{"compound": "SrLi2SiTe4", "space_group": "I222", "method": "MS2", "computed electronic band gap [eV]": 1.01}
{"compound": "InAl2N3", "space_group": "P-3m1", "system": "+3% [1-100] uniaxial strain", "method": "HSE06 hybrid DFT", "computed electronic band gap [eV]": 3.61}